With r2SCAN, we obtain for MoMnN2 (space group P6_3/mmc, #194) a quadrupole coupling size (Mo) of 1.49 MHz, a highest NQR line (Mo) of 0.445 MHz, a field gradient Vzz (N) of -1.42 ×10²¹ V/m², a field gradient's asymmetry (N) of 0.03, a quadrupole coupling size (N) of 0.703 MHz and a highest NQR line (N) of 0.531 MHz.